First-principles data

Mn₄VNb in #216 by DFT (PBEsol) => V/N 12.1 Å³ per atom
SrMgAsF in P4/nmm by r2SCAN+rVV10 => V/N 20.5 Å³ per atom
In₂GdO₄ in #164 by r2SCAN meta-GGA => V/N 14.9 Å³ per atom
AlNiBO₄ in #62 by HSE06 hybrid DFT => V/N 8.6 Å³ per atom